Simulation summary

Ga4CdSb4Te (R3m), (11-23) face by r2SCAN+rVV10 => surface energy 0.72 J/m²
Cr2NdB6 (Immm) by DFT (r2SCAN) => volume 9.5 Å³ per atom
Al16Pd7Hf6 (Fm-3m) by r2SCAN+rVV10 => calculated band gap 0.00 eV
Zr2BS MAX phase, (0001) face by the study of adsorption in HSE06+D4 (starting from r2SCAN's structures) => adsorption energy of H by HSE06+D4 -1.17 eV
Na4AlZrSi2O12P (Cc) by DFT (r2SCAN) => density 3.19 g/cm³, energy above competing phases 47 meV/atom, cohesive energy 5.70 eV/atom
ScAsSe (P4/nmm) by DFT (r2SCAN) => volume 19.6 Å³ per atom
MgTa2N4 (Cmcm), (001) surface by DFT (r2SCAN) (remark: may be polar) => surface energy 1.75 J/m²
GaHf4C2 (Cmcm), (023) face by DFT (r2SCAN) => surface energy 2.15 J/m²